Relaxed structures from a DFT study of W on Si's site paired with one Si vacancy in WSi2 (I4/mmm)

They can include metastable forms and reference structures, such as a clean host or a free molecule. Learned potentials proposed many of the starting structures, and made any amorphous part.

A periodic cell (Si198W101), relaxed in r2SCAN:
299
Lattice="0 0 15.6073 0 -16.057 0 16.057 0 0" pbc="T T T"
W 0 -12.845 0.001
W 6.42 -12.844 0.001
W 9.63 -12.846 0
W 0.002 -6.426 0.001
W 6.421 -6.425 -0.001
W 0 -3.216 0
W 9.633 -3.213 -0.001
W 12.845 -3.214 -0.001
W 9.632 -0.001 -0.001
Si 1.631 -14.482 1.264
Si 11.232 -14.454 1.288
Si 14.45 -14.452 1.285
Si 4.813 -14.44 1.29
Si 8.022 -14.448 1.29
Si 8.008 -11.23 1.293
Si 11.228 -11.236 1.288
Si 14.421 -11.215 1.264
Si 4.724 -11.131 1.331
Si 1.715 -8.121 1.331
Si 4.719 -8.127 1.335
Si 8.009 -8.037 1.293
Si 11.234 -8.028 1.289
Si 14.463 -8.033 1.29
Si 1.616 -4.838 1.293
Si 4.809 -4.837 1.293
Si 8.024 -4.822 1.289
Si 11.238 -4.821 1.289
Si 14.454 -4.824 1.29
Si 1.61 -1.618 1.288
Si 4.818 -1.611 1.289
Si 8.024 -1.608 1.289
Si 11.236 -1.609 1.289
Si 14.449 -1.613 1.288
Si 1.813 -11.033 1.351
Si 6.417 -16.055 2.609
Si 3.21 -12.792 2.608
Si 6.41 -12.835 2.601
Si 9.624 -12.841 2.608
Si 12.848 -12.847 2.598
W 0.118 -12.729 2.592
Si 0.053 -9.635 2.608
Si 6.357 -9.632 2.617
Si 9.622 -9.632 2.609
Si 12.84 -9.626 2.607
Si 3.214 -6.489 2.617
Si 0.011 -6.435 2.601
Si 6.416 -6.429 2.6
Si 9.625 -6.427 2.609
Si 12.848 -6.428 2.609
Si 0.004 -3.222 2.608
Si 3.213 -3.224 2.609
Si 6.419 -3.22 2.609
Si 9.63 -3.216 2.609
Si 12.846 -3.217 2.61
Si 3.22 -0.006 2.607
Si 9.629 0 2.61
Si 12.845 -0.001 2.607
Si 16.055 0.002 2.598
W 1.614 -14.469 3.913
W 4.799 -14.463 3.9
W 8.025 -14.452 3.9
W 11.242 -14.453 3.901
W 14.459 -14.444 3.902
W 4.85 -11.284 3.936
W 8.036 -11.236 3.899
W 11.244 -11.239 3.901
W 14.434 -11.232 3.913
W 1.562 -7.996 3.936
W 4.862 -7.983 3.934
W 8.037 -8.033 3.899
W 11.236 -8.026 3.901
W 14.439 -8.046 3.9
W 1.61 -4.81 3.899
W 4.813 -4.809 3.899
W 8.029 -4.817 3.9
W 11.239 -4.819 3.9
W 14.451 -4.821 3.9
W 1.607 -1.602 3.901
W 4.82 -1.61 3.901
W 8.027 -1.607 3.9
W 11.239 -1.607 3.899
W 14.45 -1.604 3.901
W 1.606 -11.239 3.981
Si 3.253 -9.593 5.069
Si 0.008 -12.838 5.229
Si 3.237 -12.839 5.22
Si 6.404 -12.827 5.187
Si 9.627 -12.843 5.188
Si 12.835 -12.843 5.2
Si 0.007 -9.609 5.22
Si 6.413 -9.633 5.193
Si 9.627 -9.633 5.19
Si 12.822 -9.613 5.199
Si 0.018 -6.442 5.187
Si 3.212 -6.433 5.193
Si 6.407 -6.439 5.187
Si 9.627 -6.426 5.189
Si 12.847 -6.425 5.189
Si 0.003 -3.219 5.188
Si 3.213 -3.219 5.19
Si 6.42 -3.219 5.189
Si 9.632 -3.214 5.189
Si 12.845 -3.215 5.189
Si 0.002 -0.01 5.2
Si 3.233 -0.024 5.199
Si 6.421 0.001 5.189
Si 9.631 -0.001 5.189
Si 12.836 -0.01 5.191
Si 1.614 -14.454 6.528
Si 4.822 -14.45 6.517
Si 11.235 -14.451 6.513
Si 14.45 -14.453 6.521
Si 8.024 -14.449 6.509
Si 1.621 -11.225 6.541
Si 4.81 -11.228 6.51
Si 8.023 -11.24 6.511
Si 11.234 -11.24 6.514
Si 14.448 -11.232 6.528
Si 1.618 -8.036 6.51
Si 4.813 -8.033 6.507
Si 8.024 -8.028 6.51
Si 11.233 -8.024 6.513
Si 14.453 -8.024 6.517
Si 1.606 -4.823 6.511
Si 4.818 -4.822 6.51
Si 8.025 -4.82 6.509
Si 11.238 -4.819 6.51
Si 14.454 -4.822 6.509
Si 1.606 -1.611 6.514
Si 4.821 -1.613 6.513
Si 8.027 -1.608 6.51
Si 11.237 -1.609 6.511
Si 14.451 -1.611 6.513
W 3.212 -12.855 7.82
W 6.428 -12.852 7.806
W 9.635 -12.848 7.802
W 12.845 -12.848 7.806
W 16.054 -12.848 7.808
W 3.215 -9.63 7.794
W 6.43 -9.633 7.812
W 9.635 -9.634 7.804
W 12.841 -9.634 7.806
W 16.048 -9.634 7.82
W 3.212 -6.415 7.812
W 6.429 -6.417 7.806
W 9.634 -6.421 7.803
W 12.842 -6.421 7.803
W 16.051 -6.418 7.806
W 3.212 -3.211 7.804
W 6.425 -3.211 7.803
W 9.634 -3.212 7.802
W 12.844 -3.213 7.801
W 16.055 -3.211 7.802
W 3.212 -0.005 7.806
W 6.425 -0.004 7.803
W 9.633 -0.002 7.801
W 12.845 -0.001 7.803
W 16.054 -0.001 7.806
Si 1.607 -14.455 9.1
Si 4.821 -14.453 9.096
Si 8.027 -14.451 9.093
Si 11.236 -14.453 9.093
Si 14.45 -14.453 9.098
Si 1.609 -11.237 9.099
Si 4.822 -11.238 9.091
Si 8.027 -11.239 9.093
Si 11.235 -11.239 9.094
Si 14.448 -11.239 9.1
Si 1.608 -8.024 9.091
Si 4.821 -8.025 9.09
Si 8.027 -8.028 9.093
Si 11.236 -8.027 9.094
Si 14.449 -8.025 9.096
Si 1.607 -4.819 9.093
Si 4.818 -4.819 9.093
Si 8.027 -4.819 9.093
Si 11.238 -4.818 9.093
Si 14.451 -4.819 9.093
Si 1.607 -1.611 9.094
Si 4.819 -1.61 9.094
Si 8.028 -1.608 9.093
Si 11.238 -1.608 9.092
Si 14.449 -1.61 9.093
Si 0 -12.845 10.415
Si 3.216 -12.846 10.416
Si 6.423 -12.846 10.413
Si 9.631 -12.846 10.413
Si 12.841 -12.846 10.415
Si -0.001 -9.63 10.416
Si 3.214 -9.632 10.408
Si 6.424 -9.633 10.413
Si 9.631 -9.633 10.414
Si 12.843 -9.632 10.415
Si 0 -6.423 10.413
Si 3.213 -6.421 10.413
Si 6.423 -6.422 10.412
Si 9.632 -6.423 10.413
Si 12.844 -6.423 10.414
Si 0 -3.214 10.413
Si 3.212 -3.215 10.414
Si 6.423 -3.214 10.413
Si 9.633 -3.213 10.414
Si 12.844 -3.214 10.414
Si 0 -0.005 10.415
Si 3.213 -0.003 10.414
Si 6.423 -0.002 10.414
Si 9.632 -0.002 10.414
Si 12.843 -0.003 10.414
W 1.604 -14.457 11.702
W 4.819 -14.456 11.703
W 8.029 -14.454 11.704
W 11.237 -14.453 11.703
W 14.449 -14.454 11.704
W 1.604 -11.242 11.696
W 4.821 -11.243 11.696
W 8.031 -11.241 11.704
W 11.237 -11.241 11.702
W 14.445 -11.242 11.702
W 1.602 -8.024 11.696
W 4.822 -8.024 11.696
W 8.032 -8.027 11.703
W 11.238 -8.027 11.703
W 14.447 -8.026 11.703
W 1.604 -4.815 11.704
W 4.819 -4.814 11.703
W 8.03 -4.816 11.704
W 11.239 -4.817 11.705
W 14.449 -4.817 11.704
W 1.605 -1.609 11.702
W 4.818 -1.608 11.703
W 8.029 -1.607 11.705
W 11.238 -1.607 11.705
W 14.45 -1.609 11.703
Si 0.002 -12.844 12.979
Si 3.213 -12.84 12.992
Si 6.422 -12.844 12.995
Si 9.63 -12.845 12.995
Si 12.842 -12.846 12.992
Si 0.006 -9.633 12.992
Si 3.214 -9.632 12.982
Si 6.419 -9.633 12.994
Si 9.63 -9.633 12.995
Si 12.843 -9.632 12.992
Si 0.002 -6.424 12.995
Si 3.213 -6.426 12.994
Si 6.423 -6.423 12.995
Si 9.631 -6.423 12.996
Si 12.845 -6.424 12.996
Si 0 -3.216 12.995
Si 3.212 -3.216 12.995
Si 6.423 -3.215 12.996
Si 9.631 -3.215 12.997
Si 12.845 -3.216 12.996
Si 0 -0.004 12.992
Si 3.214 -0.003 12.992
Si 6.422 -0.001 12.996
Si 9.63 -0.001 12.996
Si 12.844 -0.002 12.993
Si 1.618 -14.454 14.305
Si 11.232 -14.452 14.314
Si 14.447 -14.456 14.313
Si 4.817 -14.445 14.316
Si 8.018 -14.445 14.319
Si 1.606 -11.24 14.318
Si 4.828 -11.244 14.316
Si 8.023 -11.236 14.318
Si 11.232 -11.238 14.312
Si 14.448 -11.228 14.305
Si 1.601 -8.018 14.316
Si 4.829 -8.016 14.316
Si 8.023 -8.03 14.318
Si 11.235 -8.027 14.313
Si 14.457 -8.029 14.316
Si 1.61 -4.823 14.318
Si 4.816 -4.822 14.318
Si 8.02 -4.826 14.319
Si 11.238 -4.821 14.317
Si 14.458 -4.828 14.319
Si 1.608 -1.614 14.312
Si 4.819 -1.611 14.313
Si 8.025 -1.608 14.317
Si 11.238 -1.608 14.316
Si 14.451 -1.614 14.314
W 3.221 -9.625 15.513
W 3.218 -12.855 15.589
W 12.829 -12.848 15.595
W 6.432 -9.633 15.598
W 9.636 -9.633 15.604
W 12.837 -9.633 15.601
W 16.047 -9.628 15.589
W 3.212 -6.414 15.598
W 9.634 -6.423 15.605
W 12.844 -6.425 15.605
W 3.212 -3.21 15.604
W 6.422 -3.212 15.605
W 3.213 -0.008 15.601
W 6.421 -0.002 15.605
W 12.845 -0.001 15.603
W 16.055 -0.017 15.595
